Computed values

crystal; symmetry; system; theory; remark; surface energy [J m⁻²]
Cs16IF15(111); Fm-3m, No. 225; -; r²SCAN; perhaps lowered by a distortion; 0.14
La4Ir; I41/amd; (103) surface; GGA-PBEsol; -; 0.83
Ni2ZrTe3(10-1); P21/m, No. 11; -; r2SCAN+rVV10; -; 0.20
HfW15B16; C2; (010) surface; r²SCAN; -; 2.66
L21 Co2VSn(110); -; no spin; r²SCAN; -; 1.25
CoIn8(10-11); P-62m, No. 189; -; r²SCAN; -; 0.49
BaCaTi2O6; Amm2; (011) surface; r2SCAN+rVV10; may be polar; 1.62
Ti7SnNb8Sb8O48(110); P1, No. 1; -; r²SCAN; -; 0.89
Tm2Ir2Cu; Immm; (011) surface; r²SCAN; -; 1.71
Sr4PI5(20-1); C2/m, No. 12; -; r²SCAN; -; 0.19
Ni3Pt4Ga(116); I4/mmm, No. 139; -; DFT-LDA; -; 2.23
Mn2Ga2Sn; C2/m; (20-1) surface; r²SCAN; perhaps lowered by a distortion; 0.77